Computed values

* methylated amorphous SiO2 with 2.8 × 10¹⁴ Si-CH3/cm² and 1.4 × 10¹⁴ OH/cm² (SiOCH model), reaction Ru(C6H6)(chd) → Ru(C6H6)* + chd (with further changes of bonds; Ru(C6H6)(chd) = (benzene)(1,3-cyclohexadiene)ruthenium), 1.45 nm² cell, gas at 10 Pa: transition-state theory on HSE06-D3(BJ)//r2SCAN+rVV10 (remark: r2SCAN+rVV10 missed its lab check on sticking probabilities; a lower path may exist; one patch of a glass that a learned potential made; other bonds change too; the slab may have a lower form; with estimated vibrations) log10 of the first-order rate constant for reaction of the adsorbed species, in s⁻¹, at 250 °C -9.4
* amorphous Al2O3 with 7.2 OH/nm², reaction MoCl5 → MoCl4* + Cl* at a full inhibitor layer of HCOOH (bound by HCOOH + OH* → CHO2* + H2O; 4.5 per nm²), less one molecule per cell,, 1.11 nm² cell, gas at 10 Pa: transition-state theory on rev-vdW-DF2//r2SCAN+rVV10 (remark: not checked against measurements; from a constrained structure, not a true saddle; one patch of a glass that a learned potential made; the slab has a lower form; with estimated vibrations) log10 of the first-order rate constant for reaction of the adsorbed species, in s⁻¹, at 400 °C -3.9
* amorphous Si3N4 surface with 4.3 NH2 nm⁻² and 4.3 NH nm⁻², reaction N-H* + Hf(NMe2)4 → N-Hf(NMe2)3* + HNMe2 (Hf(NMe2)4 = tetrakis(dimethylamido)hafnium) at a full inhibitor layer of pivalic acid (bound by tBuCOOH + NH2* → C5H9O2* + NH3; 3.4 per nm²), 1.16 nm² cell, gas at 10 Pa: transition-state theory on rev-vdW-DF2//r2SCAN+rVV10 (remark: not checked against measurements; from a constrained structure, not a true saddle; its edge-sharing tetrahedra may be unusually reactive; one patch of a glass that a learned potential made; the slab has a lower form; with estimated vibrations) log10 of the first-order rate constant for reaction of the adsorbed species, in s⁻¹, at 250 °C -84.5
* amorphous HfO2 with 6.7 OH/nm², reaction O-H* + HfCp2Cl2 → O-Hf(C5H5)Cl2* + CpH (HfCp2Cl2 = dichlorobis(cyclopentadienyl)hafnium) at a full inhibitor layer of (dimethylamino)trimethylsilane (bound by SiMe3(NMe2) + H* → SiC3H9* + C2H7N; 2.5 per nm²), 1.19 nm² cell, gas at 10 Pa: transition-state theory on HSE06-D3(BJ)//r2SCAN+rVV10 (remark: not checked against measurements; from a constrained structure, not a true saddle; one patch of a glass that a learned potential made; with estimated vibrations) log10 of the first-order rate constant for reaction of the adsorbed species, in s⁻¹, at 250 °C -16.9